DFT results

amorphous Ta0.6Si0.4O2.3 on 4H-SiC / DFT (r2SCAN) (remark: a learned potential made the glass) / insulator density: 5.042 g/cm3 / ε_inf (insulator): 3.119
amorphous ZrO2 on AlGaAs2 / DFT (r2SCAN) (remark: a learned potential made the glass; this method failed its lab check) / insulator density: 5.262 g/cm3 / ε_inf (insulator): 4.525
amorphous Al0.6Si0.4O1.7 on 4H-SiC / DFT (r2SCAN) (remark: a learned potential made the glass) / insulator density: 2.423 g/cm3 / ε_inf (insulator): 2.313
film of a-Y0.8Nb0.2O1.7 on GaN / DFT (r2SCAN) (remark: a learned potential made the glass) / insulator density: 4.928 g/cm3 / ε_inf (insulator): 3.976
film of a-Hf0.6Nb0.4O2.2 on 4H-SiC / DFT (r2SCAN) (remark: a learned potential made the glass) / insulator density: 6.234 g/cm3 / ε_inf (insulator): 3.920
amorphous Ga2Si2O7 on InGaAs2 / DFT (r2SCAN) (remark: a learned potential made the glass; this method failed its lab check) / insulator density: 3.171 g/cm3 / ε_inf (insulator): 2.478
amorphous Be0.5Ta0.5O1.5N0.17 on GaN / DFT (r2SCAN) (remark: a learned potential made the glass) / insulator density: 6.126 g/cm3 / ε_inf (insulator): 3.926
amorphous La0.9Zn0.1O1.45 on Ga2AsP / DFT (r2SCAN) (remark: a learned potential made the glass; this method failed its lab check) / insulator density: 6.048 g/cm3 / ε_inf (insulator): 4.173
film of a-Hf0.7Ti0.3O2 on Ge / DFT (r2SCAN) (remark: a learned potential made the glass; this method failed its lab check) / insulator density: 7.440 g/cm3 / ε_inf (insulator): 4.368
film of a-Mg0.8Ta0.2O1.3 on Si / DFT (r2SCAN) (remark: a learned potential made the glass; this method failed its lab check) / insulator density: 4.536 g/cm3 / ε_inf (insulator): 3.135
film of a-SiTiO4 on Si / DFT (r2SCAN) (remark: a learned potential made the glass; this method failed its lab check) / insulator density: 2.429 g/cm3 / ε_inf (insulator): 2.849
film of a-Ta0.9Al0.1O2.4 on GaAs / DFT (r2SCAN) (remark: a learned potential made the glass; this method failed its lab check) / insulator density: 6.533 g/cm3 / ε_inf (insulator): 3.785
film of a-Ta2O5 on InSb / DFT (r2SCAN) (remark: a learned potential made the glass; this method failed its lab check) / insulator density: 6.855 g/cm3 / ε_inf (insulator): 3.909
amorphous Be2La2O5 on GaN / DFT (r2SCAN) (remark: a learned potential made the glass) / insulator density: 5.302 g/cm3 / ε_inf (insulator): 3.806
amorphous Ga0.9Ti0.1O1.55 on 4H-SiC / DFT (r2SCAN) (remark: a learned potential made the glass) / insulator density: 4.865 g/cm3 / ε_inf (insulator): 3.555
amorphous Ta0.6Al0.4O2.1 on InGaAs2 / DFT (r2SCAN) (remark: a learned potential made the glass; this method failed its lab check) / insulator density: 5.587 g/cm3 / ε_inf (insulator): 3.299
amorphous Zr0.7Ti0.3O2 on 4H-SiC / DFT (r2SCAN) (remark: a learned potential made the glass) / insulator density: 4.862 g/cm3 / ε_inf (insulator): 4.776
amorphous Al0.5Zr0.5O1.5N0.17 on GaN / DFT (r2SCAN) (remark: a learned potential made the glass) / insulator density: 4.317 g/cm3 / ε_inf (insulator): 3.955
film of a-Si0.9Al0.1O1.95 on InAs / DFT (r2SCAN) (remark: a learned potential made the glass; this method failed its lab check) / insulator density: 2.259 g/cm3 / ε_inf (insulator): 2.162
amorphous Al0.5Si0.5O0.7N0.7 on Si / DFT (r2SCAN) (remark: a learned potential made the glass; this method failed its lab check) / insulator density: 2.599 g/cm3 / ε_inf (insulator): 3.024
amorphous Ti0.6Ta0.4O2.2 on GaN / DFT (r2SCAN) (remark: a learned potential made the glass) / insulator density: 5.056 g/cm3 / ε_inf (insulator): 4.392
amorphous Zr0.6Ca0.4O1.6 on InGaP2 / DFT (r2SCAN) (remark: a learned potential made the glass; this method failed its lab check) / insulator density: 4.273 g/cm3 / ε_inf (insulator): 3.805
film of a-Si0.7Tm0.3O1.85 on GaN / DFT (r2SCAN) (remark: a learned potential made the glass) / insulator density: 3.991 g/cm3 / ε_inf (insulator): 2.495
film of a-B0.5Zr0.5O1.07N0.46 on 4H-SiC / DFT (r2SCAN) (remark: a learned potential made the glass) / insulator density: 3.903 g/cm3 / ε_inf (insulator): 4.044
film of a-Al0.6Ta0.4O1.16N0.5 on Si / DFT (r2SCAN) (remark: a learned potential made the glass; this method failed its lab check) / insulator density: 5.444 g/cm3 / ε_inf (insulator): 3.907
film of a-Al0.7B0.3O1.5 on 4H-SiC / DFT (r2SCAN) (remark: a learned potential made the glass) / insulator density: 2.509 g/cm3 / ε_inf (insulator): 2.416
film of a-Ca2La2O5 on Si / DFT (r2SCAN) (remark: a learned potential made the glass; this method failed its lab check) / insulator density: 4.470 g/cm3 / ε_inf (insulator): 3.623
film of a-Hf0.9Si0.1O2 on WSe2 monolayer / DFT (r2SCAN) (remark: a learned potential made the glass; this method failed its lab check) / insulator density: 8.129 g/cm3 / ε_inf (insulator): 3.819
film of a-La0.8Mg0.2O1.4 on 4H-SiC / DFT (r2SCAN) (remark: a learned potential made the glass) / insulator density: 5.582 g/cm3 / ε_inf (insulator): 3.969
film of a-Hf0.9Al0.1O1.95 on WS2 monolayer / DFT (r2SCAN) (remark: a learned potential made the glass; this method failed its lab check) / insulator density: 8.418 g/cm3 / ε_inf (insulator): 3.997
amorphous BGaO3 on GaN / DFT (r2SCAN) (remark: a learned potential made the glass) / insulator density: 3.214 g/cm3 / ε_inf (insulator): 2.540
film of a-P0.9Ta0.1O2.5 on GaN / DFT (r2SCAN) (remark: a learned potential made the glass) / insulator density: 2.256 g/cm3 / ε_inf (insulator): 2.080